Calculated properties

niobium tungsten carbide (NbWC₂) (space group P4/mmm) by GGA-PBEsol => density of states within about 0.2 eV of the Fermi level 0.402 states/eV per atom, mean Fermi velocity 8.166 10⁵ m/s
In₃Ga₃Se₂STe₃, isolated sheet by HSE06 (remark: doubtful) => ionization energy 5.17 eV
Ni-Cu compound NiCu₂ (space group Immm), (100) surface plane, 5.0 Å thin film by GGA-PBEsol => mean distance to the nearest neighbour 2.408 Å, distance between the film's outermost nuclei 3.615 Å, shortest distance between two atoms 2.372 Å
hafnium oxide (HfO₂) (space group P3̄m1), Se atom occupying an O lattice site, sublattice concentration 1/18 by PBE+D3(BJ) => lattice constant a 3.252 Å, lattice constant c 5.119 Å, mean distance from the doped site to its 3 nearest neighbours 2.652 Å, change in volume per atom 12.14 %
ThOS (space group P4/nmm), (100) surface plane, 7.9 Å thin film by r²SCAN => ionization energy 5.18 eV
InGaSeTe (space group P3m1), sheet, 2 layers by HSE06 => theoretical smallest direct gap 1.881 eV
3C-SiC (space group F-43m), neutral C interstitial, 54-atom cell by PBE+D3(BJ) (remark: doubtful: the moment doesn't fit the electron count, so bands are partly filled on this k-mesh) => net spin moment of the cell 0.963 μB, largest spin moment on one atom 0.165 μB
hexagonal NbSi₂, (0001) surface plane, 11.0 Å thin film by GGA-PBE => surface energy 2.28 J/m2